{"compound": "rhombohedral calcium copper silicide Ca2Cu3Si", "space_group": "R-3m", "method": "PET-MAD-S 1.6 (machine-learned potential)", "remark": "without LO-TO splitting", "maximum zone-center phonon frequency (no LO-TO splitting) [cm⁻¹]": 269}
{"compound": "cubic double perovskite Sr2AlTaO6", "system": "+2.4% strain applied along the [001] axis", "method": "DFT-PBEsol", "remark": "without LO-TO splitting", "maximum zone-center phonon frequency (no LO-TO splitting) [cm⁻¹]": 851}
{"compound": "Cd2Pb2STe3", "space_group": "P3m1", "method": "DFT-PBEsol", "remark": "without LO-TO splitting", "maximum zone-center phonon frequency (no LO-TO splitting) [cm⁻¹]": 251}
{"compound": "monoclinic scandium sulfide Sc2S3", "space_group": "C2/m", "method": "DFT-PBEsol", "remark": "without LO-TO splitting", "maximum zone-center phonon frequency (no LO-TO splitting) [cm⁻¹]": 352}
{"compound": "TiPSe", "space_group": "Immm", "method": "DFT-r2SCAN", "remark": "without LO-TO splitting", "maximum zone-center phonon frequency (no LO-TO splitting) [cm⁻¹]": 372}
{"compound": "Cd3ZnSe4", "space_group": "R3m", "method": "Stillinger-Weber (force field)", "remark": "without LO-TO splitting", "maximum zone-center phonon frequency (no LO-TO splitting) [cm⁻¹]": 311}
{"compound": "orthorhombic GeO2", "space_group": "Pna21", "system": "+0.5% strain applied along the [100] axis", "method": "DFT-r2SCAN", "remark": "without LO-TO splitting", "maximum zone-center phonon frequency (no LO-TO splitting) [cm⁻¹]": 950, "measured": "unstrained GeO2 (rutile, P42/mnm): highest zone-centre phonon 870 cm⁻¹ (single crystal, B2g, Raman)"}
{"compound": "GdRu2", "space_group": "Fd-3m", "system": "on the lattice of GdFe2", "method": "MACE-MPA-0 (machine-learned potential)", "remark": "without LO-TO splitting", "maximum zone-center phonon frequency (no LO-TO splitting) [cm⁻¹]": 333}